Computed values

r2SCAN+rVV10 predicts that the strontium yttrium telluride Sr4YTe5 (I4/m) has a shear modulus of 25.7 GPa, an E-modulus of 64.1 GPa, a transverse contraction ratio of 0.24, a density of 5.13 g/cm³, a modulus of hydrostatic compression of 41.9 GPa and a universal anisotropy factor AU of 1.4.

r²SCAN gives the scandium palladium germanide Sc4PdGe3 (Pmm2) a shear modulus of 47.3 GPa, an E-modulus of 122 GPa, a transverse contraction ratio of 0.29, a density of 5.45 g/cm³, a modulus of hydrostatic compression of 98.8 GPa and a universal anisotropy factor AU of 1.0.

r²SCAN predicts that velikite (Cu2HgSnS4) has a shear modulus of 24.6 GPa, an E-modulus of 66.1 GPa, a transverse contraction ratio of 0.35, a density of 5.59 g/cm³, a modulus of hydrostatic compression of 71.1 GPa and a universal anisotropy factor AU of 0.91. When Cu2HgSnS4 (I-42m) is measured, the density is 5.646 g/cm³ (stannite, 300 K, X-ray).

r²SCAN gives La4Ni3Cu (Pmm2) a shear modulus of 10.5 GPa, an E-modulus of 29.5 GPa, a transverse contraction ratio of 0.41, a density of 7.08 g/cm³, a modulus of hydrostatic compression of 51.8 GPa and a universal anisotropy factor AU of 2.0.

r²SCAN predicts that the terbium palladium antimonide TbPdSb2 (P4/nmm) has a shear modulus of 30.7 GPa, an E-modulus of 81.1 GPa, a transverse contraction ratio of 0.32, a density of 8.99 g/cm³, a modulus of hydrostatic compression of 75.1 GPa and a universal anisotropy factor AU of 0.06.

r²SCAN predicts that Ba(O2)F (Cm) has a shear modulus of 10.6 GPa, an E-modulus of 28.5 GPa, a transverse contraction ratio of 0.34, a density of 4.66 g/cm³, a modulus of hydrostatic compression of 26.1 GPa and a universal anisotropy factor AU of 5.0.

r²SCAN gives Tl2Ni(CN)4 (P21/c) a shear modulus of 7.5 GPa, an E-modulus of 20.0 GPa, a transverse contraction ratio of 0.33, a density of 4.74 g/cm³, a modulus of hydrostatic compression of 18.4 GPa and a universal anisotropy factor AU of 2.1.

r²SCAN gives the Ti-Au-In compound Ti4AuIn (Cmmm) a shear modulus of 45.6 GPa, an E-modulus of 122 GPa, a transverse contraction ratio of 0.34, a density of 7.92 g/cm³, a modulus of hydrostatic compression of 124 GPa and a universal anisotropy factor AU of 5.2.

r²SCAN predicts that Pt4B (R-3m) has a shear modulus of 53.5 GPa, an E-modulus of 150 GPa, a transverse contraction ratio of 0.40, a density of 18.6 g/cm³, a modulus of hydrostatic compression of 243 GPa and a universal anisotropy factor AU of 2.3.

r²SCAN gives the calcium gold indium silicide Ca2Au4InSi3 (P-4m2) a shear modulus of 29.1 GPa, an E-modulus of 79.1 GPa, a transverse contraction ratio of 0.36, a density of 8.85 g/cm³, a modulus of hydrostatic compression of 93.3 GPa and a universal anisotropy factor AU of 0.21.

r²SCAN gives Y6Al2ON (Fm-3m) a shear modulus of 65.7 GPa, an E-modulus of 159 GPa, a transverse contraction ratio of 0.21, a density of 4.81 g/cm³, a modulus of hydrostatic compression of 91.1 GPa and a universal anisotropy factor AU of 0.00.

r²SCAN predicts that La2MnPd3Ge4 (P-4m2) has a shear modulus of 41.4 GPa, an E-modulus of 110 GPa, a transverse contraction ratio of 0.33, a density of 7.97 g/cm³, a modulus of hydrostatic compression of 106 GPa and a universal anisotropy factor AU of 0.54.